Computed values

| formula | space group | theory | result |
|---|---|---|---|
| ThCs$_2$Br$_4$Cl$_2$ | C2/m, no. 12 | r2SCAN+rVV10 | magnitude of C$_Q$(Th) 1126 MHz; frequency of the uppermost Th NQR line 328 MHz; EFG V$_{zz}$ (Br) 6.19 ×10²¹ V/m²; Br quadrupolar asymmetry parameter η$_Q$ 0.58; magnitude of C$_Q$(Br) 46.2 MHz; frequency of the uppermost Br NQR line 24.4 MHz |
| LiInP2Se6 | C2 | r2SCAN+rVV10 | magnitude of C$_Q$(In) 26.8 MHz; frequency of the uppermost In NQR line 4.46 MHz; EFG V$_{zz}$ (P) -0.058 ×10²¹ V/m²; P quadrupolar asymmetry parameter η$_Q$ 0.36 |
| K2NiO2 | I4/mmm | r2SCAN+U | magnitude of C$_Q$(Ni) 2.95 MHz; frequency of the uppermost Ni NQR line 1.48 MHz; EFG V$_{zz}$ (O) -0.172 ×10²¹ V/m²; O quadrupolar asymmetry parameter η$_Q$ 0.00; magnitude of C$_Q$(O) 0.107 MHz; frequency of the uppermost O NQR line 0.032 MHz |
| MgNaCl$_3$ | R$\bar{3}$, no. 148 | r²SCAN | magnitude of C$_Q$(Mg) 0.362 MHz; frequency of the uppermost Mg NQR line 0.109 MHz; EFG V$_{zz}$ (Cl) -5.16 ×10²¹ V/m²; Cl quadrupolar asymmetry parameter η$_Q$ 0.40; magnitude of C$_Q$(Cl) 10.2 MHz; frequency of the uppermost Cl NQR line 5.23 MHz |
| Zr$_2$Mg$_4$Sc | I4/mmm, no. 139 | r²SCAN | magnitude of C$_Q$(Zr) 3.29 MHz; frequency of the uppermost Zr NQR line 0.986 MHz |
| In$_2$NiCa | Cmcm, no. 63 | r²SCAN | magnitude of C$_Q$(Ni) 7.74 MHz; frequency of the uppermost Ni NQR line 3.93 MHz; EFG V$_{zz}$ (In) 9.45 ×10²¹ V/m²; In quadrupolar asymmetry parameter η$_Q$ 0.31; magnitude of C$_Q$(In) 176 MHz; frequency of the uppermost In NQR line 29.2 MHz |
| CuNb$_2$C MAX phase | - | r²SCAN | magnitude of C$_Q$(Cu) 33.5 MHz; frequency of the uppermost Cu NQR line 16.8 MHz; EFG V$_{zz}$ (C) -0.04 ×10²¹ V/m²; C quadrupolar asymmetry parameter η$_Q$ 0.00 |
| Na2CaZrSe4 | P2/m | r2SCAN+rVV10 | magnitude of C$_Q$(Zr) 26.3 MHz; frequency of the uppermost Zr NQR line 7.89 MHz |
| ZnRhSc | P$\bar{6}$2m, no. 189 | r²SCAN | magnitude of C$_Q$(Zn) 15.3 MHz; frequency of the uppermost Zn NQR line 4.39 MHz |
| ZnLa$_4$GeO | Cmcm, no. 63 | r²SCAN | magnitude of C$_Q$(Ge) 33.1 MHz; frequency of the uppermost Ge NQR line 5.51 MHz; EFG V$_{zz}$ (O) 5.02 ×10²¹ V/m²; O quadrupolar asymmetry parameter η$_Q$ 0.00; magnitude of C$_Q$(O) 3.11 MHz; frequency of the uppermost O NQR line 0.933 MHz |
| Ti$_2$Sr$_2$O$_5$ | Pbam, no. 55 | r2SCAN+U | magnitude of C$_Q$(Ti) 15.0 MHz; frequency of the uppermost Ti NQR line 2.88 MHz |
| LaPdAgAl2 | P4/nmm | r²SCAN | magnitude of C$_Q$(Pd) 46.0 MHz; frequency of the uppermost Pd NQR line 13.8 MHz; EFG V$_{zz}$ (Ag) 1.40 ×10²¹ V/m²; Ag quadrupolar asymmetry parameter η$_Q$ 0.00 |
| Cu$_2$GdSi$_2$ | I4/mmm, no. 139 | r²SCAN | magnitude of C$_Q$(Cu) 7.78 MHz; frequency of the uppermost Cu NQR line 3.89 MHz; EFG V$_{zz}$ (Si) 1.36 ×10²¹ V/m²; Si quadrupolar asymmetry parameter η$_Q$ 0.04 |
| Ga3Bi | P63/mmc | r²SCAN | magnitude of C$_Q$(Bi) 62.5 MHz; frequency of the uppermost Bi NQR line 10.4 MHz |
| NbSr$_3$NaO$_6$ | R$\bar{3}$c, no. 167 | r²SCAN | magnitude of C$_Q$(Sr) 40.9 MHz; frequency of the uppermost Sr NQR line 6.82 MHz; EFG V$_{zz}$ (Nb) 0.78 ×10²¹ V/m²; Nb quadrupolar asymmetry parameter η$_Q$ 0.00; magnitude of C$_Q$(Nb) 6.07 MHz; frequency of the uppermost Nb NQR line 1.01 MHz |
| UCuCsS$_3$ | Cmcm, no. 63 | r2SCAN+rVV10 | magnitude of C$_Q$(Cu) 4.13 MHz; frequency of the uppermost Cu NQR line 2.08 MHz |